Calculated properties

DD-r²SCANH predicts that rhombohedral LiFeTi2O6 [R3, rhombohedral] (remark: not the ground state) has a calculated largest energy gap near the Fermi level of 3.618 eV, a calculated energy separation between the highest filled and lowest empty states of 3.618 eV and a highest spin moment of any atom of 4.147 Bohr magnetons.